Simulation summary

formula  space group  system  functional  surface formation energy [J/m2]
TiVMoCo(110)  P4mm  10.6 Å thick  DFT (PBEsol)  2.53